DFT results

## CoNi4Fe3 [I4/mmm, no. 139], in the unit cell of CoPt4Fe3
r²SCAN results
remark: doubtful: the cells may be in different spin or electronic states, so their differences needn't come from the stated change
density of states within about 0.4 eV of the Fermi energy: 0.825 states/eV per atom
spin polarization around the Fermi energy: -57.97 %

## PbO2 [Pnma, no. 62], +2% axial strain in the [010] direction
GGA-PBEsol results
remark: doubtful: the average over energy may be far from the value at the Fermi level itself, and can even change the other way
density of states within about 0.4 eV of the Fermi energy: 0.567 states/eV per atom

## Pt4S6SeTe [P3m1]
r2SCAN+rVV10 results
density of states within about 0.4 eV of the Fermi energy: 0.171 states/eV per atom

## Mn3Co2PtIr2 [Fmm2, no. 42], in the unit cell of Mn3Co2PtNi2
HSE results
remark: doubtful: the cells may be in different spin or electronic states, so their differences needn't come from the stated change
density of states within about 0.4 eV of the Fermi energy: 0.393 states/eV per atom
maximum local spin moment: 3.799 μB